Simulation summary

r²SCAN+rVV10 predicts that Bi in I4/mmm, No. 139 has a daylight through a 10 nm film of 24 %.
r2SCAN meta-GGA gives CaPt2O4 in P42/mmc, No. 131 a daylight through a 10 nm film of 74 %.
r²SCAN+rVV10 predicts that Na4LiBi5 in P4/mmm has a daylight through a 10 nm film of 51 %.
r2SCAN meta-GGA gives YGe3 in Cmcm a daylight through a 10 nm film of 22 %.
r2SCAN meta-GGA predicts that Hf2AsPS2 in Imm2, No. 44 has a daylight through a 10 nm film of 40 %.
r2SCAN meta-GGA predicts that Ca2Pt5Ga4 in Fmmm, No. 69 has a daylight through a 10 nm film of 31 %.
r2SCAN meta-GGA gives BaAuAlGe2 in I4mm a daylight through a 10 nm film of 31 %.
r2SCAN meta-GGA gives ScIn2F6 in P-1, No. 2 a daylight through a 10 nm film of 88 %.
r²SCAN+rVV10 gives Hg2PaCl5 in I4/mmm, No. 139 a daylight through a 10 nm film of 89 %.
r2SCAN meta-GGA gives Sc4SnGeC2 in P-6m2, No. 187 a daylight through a 10 nm film of 28 %.
r2SCAN meta-GGA gives BaNi2Rh in Pmmn, No. 59 a daylight through a 10 nm film of 27 %.
r²SCAN+rVV10 predicts that TeSe in Pmmn, No. 59 has a daylight through a 10 nm film of 43 %.
r2SCAN meta-GGA predicts that Mg2Pt2Sn in Immm, No. 71 has a daylight through a 10 nm film of 43 %.
r²SCAN+rVV10 predicts that SiTeSe in C2/m has a daylight through a 10 nm film of 72 %.
r²SCAN+rVV10 gives Na2Po5 in C2/m a daylight through a 10 nm film of 29 %.
r2SCAN meta-GGA gives SrCaIr2N2 in P-4m2, No. 115 a daylight through a 10 nm film of 48 %.
r²SCAN+rVV10 gives Ho2Te5 in Cmcm, No. 63 a daylight through a 10 nm film of 59 %.
r²SCAN+rVV10 gives vulcanite CuTe a daylight through a 10 nm film of 65 %.
r2SCAN meta-GGA gives Mg4RhIrSi2 in P-6m2, No. 187 a daylight through a 10 nm film of 28 %.
r2SCAN meta-GGA gives AlGe in Cm, No. 8 a daylight through a 10 nm film of 19 %.
r2SCAN meta-GGA predicts that TmAsS in Pnma, No. 62 has a daylight through a 10 nm film of 39 %.
r²SCAN+rVV10 gives TeSeF in P-1, No. 2 a daylight through a 10 nm film of 45 %.
r2SCAN meta-GGA predicts that BaAuGa2 in R-3m, No. 166 has a daylight through a 10 nm film of 46 %.
r²SCAN+rVV10 gives Sr2BiSb2 in Immm, No. 71 a daylight through a 10 nm film of 32 %.
r2SCAN meta-GGA predicts that CaCuSi in P-6m2, No. 187 has a daylight through a 10 nm film of 31 %.
r²SCAN+rVV10 gives AgTe2 in P63/mmc a daylight through a 10 nm film of 59 %.
r²SCAN+rVV10 gives HfTe2 in P63mc a daylight through a 10 nm film of 45 %.
r²SCAN+rVV10 gives Ca2BiAs in P4/mmm a daylight through a 10 nm film of 55 %.
r²SCAN+rVV10 gives Sm2Te5 in Cmcm, No. 63 a daylight through a 10 nm film of 59 %.
r2SCAN meta-GGA predicts that NbO2 in C2, No. 5 has a daylight through a 10 nm film of 68 %.
r2SCAN meta-GGA predicts that Pd2InSn in Pmmn, No. 59 has a daylight through a 10 nm film of 36 %.
r2SCAN meta-GGA gives SrPdPt2Ge2 in P-3m1 a daylight through a 10 nm film of 36 %.